With PBEsol, we obtain for Si: silicon with 1 In and 2 Si added, in charge state +2, structure 366eca a relative energy (starting structure = 0) of -1.42 eV.